Q: What does r²SCAN on HSE06 geometries give for a Mo-on-Hf substitution (Mo_Hf) in baddeleyite-type HfO₂ (charge +1, spin 1/2, about C1 symmetry, nucleus: Hf with 7 O at 2.04 to 2.23 Å, 3.41 Å from the atom with the most spin)?
A: The N↑ − N↓ in the atom's Voronoi cell is 0.006 electrons.

Task: estimate the HSE06 result for a Cl-on-C substitution complexed with a missing Si atom (Cl_C–v_Si) in 4H-SiC (P6₃mc) (4H polytype, charge +2, spin 3/2, on the hexagonal site of Si and the quasi-cubic site of C, about Cs symmetry, nucleus: Si with 4 C at 1.84 to 1.89 Å, 1.84 Å from the atom with the most spin, mean of 4 alike) (remark: a state with opposed spins is lower; the ground state is unsure).
Answer: N↑ − N↓ in the atom's Voronoi cell 0.010 electrons, l = 0 projected spin population in the atom's PAW sphere -0.004 electrons, N_p↑ − N_p↓ in the atom's PAW sphere -0.008 electrons and d-orbital spin population in the atom's PAW sphere 0.011 electrons

Task: estimate the HSE06 result for Al at a substitutional site complexed with Fe at an interstitial site (Al_Si–Feᵢ) in Si (charge 0, spin 3/2, about Cs symmetry, nucleus: Si with 4 Si at 2.32 to 2.35 Å, 4.82 Å from the atom with the most spin).
Answer: N↑ − N↓ in the atom's Voronoi cell 0.019 electrons, l = 0 projected spin population in the atom's PAW sphere 0.003 electrons and N_p↑ − N_p↓ in the atom's PAW sphere 0.010 electrons

Task: estimate the HSE06 result for a Fe-on-Si substitution (Fe_Si) in beta-Si₃N₄ (charge 0, spin 2, about Cs symmetry, nucleus: Si with 4 N at 1.71 to 1.74 Å, 3.08 Å from the atom with the most spin, mean of 6 alike) (remark: the ground state is unsure).
Answer: N↑ − N↓ in the atom's Voronoi cell 0.013 electrons, l = 0 projected spin population in the atom's PAW sphere 0.002 electrons, N_p↑ − N_p↓ in the atom's PAW sphere 0.005 electrons and d-orbital spin population in the atom's PAW sphere 0.005 electrons

Task: estimate the r²SCAN on HSE06 geometries result for O on N's site next to interstitial F in wurtzite GaN (P63mc) (charge +1, spin 1/2, about C1 symmetry, nucleus: F with 1 Ga at 1.84 Å, part of the defect, 2.18 Å from the atom with the most spin) (remark: this charge is never the stable one).
Answer: N↑ − N↓ in the atom's Voronoi cell 0.064 electrons

Q: What does DD-PBE0 on HSE06 geometries give for As on N's site in wurtzite AlN (P63mc) (charge +3, spin 1/2, about C1 symmetry, nucleus: Al with 4 N at 1.86 to 1.91 Å, 4.97 Å from the atom with the most spin)?
A: The N↑ − N↓ in the atom's Voronoi cell is 0.008 electrons.

Q: What does HSE06 give for a N-on-O substitution complexed with a missing O atom (N_O–v_O) in ordered Hf₀.₅Zr₀.₅O₂ (Pc) (polar orthorhombic phase, Hf and Zr in alternate (001) planes, charge 0, spin 1/2, on the O site with 1 Hf and 2 Zr at a mean 2.11 Å and the O site with 2 Hf and 2 Zr at a mean 2.19 Å, about C1 symmetry, nucleus: Hf with 5 O at 2.08 to 2.19 Å and 1 N at 2.13 Å, 3.93 Å from the atom with the most spin)?
A: The N↑ − N↓ in the atom's Voronoi cell is 0.157 electrons, the l = 0 projected spin population in the atom's PAW sphere is 0.002 electrons, the N_p↑ − N_p↓ in the atom's PAW sphere is 0.004 electrons and the d-orbital spin population in the atom's PAW sphere is 0.059 electrons.

Task: estimate the r²SCAN on HSE06 geometries result for the divacancy (v_C–v_C) in C (Fd-3m) (charge +1, spin 1/2, about Cs symmetry, nucleus: C with 4 C at 1.54 to 1.57 Å, 2.44 Å from the atom with the most spin, mean of 2 alike) (remark: may be spin-contaminated).
Answer: N↑ − N↓ in the atom's Voronoi cell 0.022 electrons

Task: estimate the HSE06 result for a vacancy of O next to a vacancy of Sn in rutile SnO2 (P42/mnm) (charge -1, spin 1/2, about C1 symmetry, nucleus: Sn with 6 O at 1.97 to 2.10 Å, 3.82 Å from the atom with the most spin).
Answer: N↑ − N↓ in the atom's Voronoi cell 0.000 electrons

Task: estimate the HSE06 result for antisite O on the N sublattice complexed with a missing N atom (O_N–v_N) in sinoite (Si₂N₂O) (charge +1, spin 1/2, about C1 symmetry, nucleus: Si with 1 O at 1.62 Å and 2 N at 1.71 to 1.73 Å, 3.31 Å from the atom with the most spin) (remark: this charge is never the stable one).
Answer: N↑ − N↓ in the atom's Voronoi cell 0.159 electrons, l = 0 projected spin population in the atom's PAW sphere 0.026 electrons, N_p↑ − N_p↓ in the atom's PAW sphere 0.051 electrons and d-orbital spin population in the atom's PAW sphere 0.010 electrons

Q: What does r²SCAN on HSE06 geometries give for a Cu-on-Ti substitution (Cu_Ti) in rutile TiO₂ (P4₂/mnm) (charge 0, spin 3/2, about C1 symmetry, nucleus: Ti with 6 O at 1.81 to 2.14 Å, 3.06 Å from the atom with the most spin) (remark: a lower, rearranged state exists)?
A: The N↑ − N↓ in the atom's Voronoi cell is -0.019 electrons.

Q: What does r²SCAN on HSE06 geometries give for an Al-on-Si substitution complexed with F at an interstitial site (Al_Si–Fᵢ) in α-quartz SiO₂ (P3₂21) (charge +1, spin 1/2, about C1 symmetry, nucleus: Si with 4 O at 1.60 to 1.62 Å, 3.63 Å from the atom with the most spin) (remark: a lower, rearranged state exists; HSE06, which gave the structure, may spread the hole too far)?
A: The N↑ − N↓ in the atom's Voronoi cell is -0.004 electrons.

Task: estimate the PBEsol on HSE06 geometries result for a vacancy of Ge next to a vacancy of Si in zinc-blende SiGe (F-43m) (an ordered alloy, charge -2, spin 1, about Cs symmetry, nucleus: Si with 4 Ge at 2.40 to 2.44 Å, 4.33 Å from the atom with the most spin, mean of 4 alike) (remark: not a gapped ground state in this method).
Answer: N↑ − N↓ in the atom's Voronoi cell 0.053 electrons

Task: estimate the DD-PBE0 on HSE06 geometries result for a lattice vacancy (v_Ge) in Ge (at the measured lattice, charge -2, spin 1, about C3v symmetry, nucleus: Ge with 4 Ge at 2.45 to 2.47 Å, 4.27 Å from the atom with the most spin, mean of 6 alike) (remark: the ground state is unsure; probably depends on the cell's size; sensitive to the k-mesh).
Answer: N↑ − N↓ in the atom's Voronoi cell 0.033 electrons

Q: What does r²SCAN on HSE06 geometries give for a Re-on-Ga substitution (Re_Ga) in InGaZnO₄ (P2/m) (Ga and Zn ordered in rows, charge +3, spin 1/2, about Cs symmetry, nucleus: In with 6 O at 2.11 to 2.36 Å, 3.72 Å from the atom with the most spin, mean of 2 alike)?
A: The N↑ − N↓ in the atom's Voronoi cell is 0.002 electrons.

Task: estimate the r²SCAN on HSE06 geometries result for a missing Ga atom (v_Ga) in GaAs (charge -1, spin 1, about C3v symmetry, nucleus: Ga with 4 As at 2.46 to 2.48 Å, 2.46 Å from the atom with the most spin, mean of 6 alike) (remark: probably depends on the cell's size).
Answer: N↑ − N↓ in the atom's Voronoi cell 0.022 electrons